Computed values

At the DFT (r2SCAN) level, the near-interface V_Ga-3H complex at Al2SiO5 on GaN(0001) (3.5 Å deep in GaN, interface 1, Ga-face (0001) GaN/Al2SiO5) (remark: one site in one model; the defect moves or rebonds away from this site; includes a wider rearrangement of the stack; not checked against measurements) shows a binding energy relative to 3 free H atoms (positive if bound), Fermi level at mid-gap of GaN of 13.38 eV.